Simulation summary

Crystal; Space group; System; Method; Result
SrBeAsH; P3m1; (11-20) surface, 7.9 Å film; r2SCAN+D3(BJ); electron affinity χ 2.67 eV
Nb3V2W3; No. 65; -; GGA-PBEsol; bulk modulus B 232 GPa
Sc4Rh7Ge6; No. 229; Nb dopant on a Sc site, on 1 of 8 sublattice sites; GGA-PBEsol; substitutional energy 1.76 eV
ScAl2GaO6; No. 146; Zn dopant on an Al site (site 2 of 2), on 1 of 8 sublattice sites; GGA-PBEsol; substitutional energy 5.80 eV